Calculated properties

SiO₂(101) (α-cristobalite, 4.9 single silanols/nm²), band of the O-H stretch of hydrogen-bonded OH bonded to Hf (mixed with the O-H stretch of weakly hydrogen-bonded OH bonded to Si; one mode per cell) at the reacting site after the step O-HfBr3* + H2O → O-HfBr2(OH)* + HBr (earlier: HfBr4 binds at O-H and loses Br as HBr), A_cell = 1.6 nm²; r2SCAN+rVV10 (remark: such values missed their lab check in r2SCAN+rVV10; the product may have lower forms; rough for a hydrogen-bonded group); Morse-estimated fundamental ν01 3430 cm-1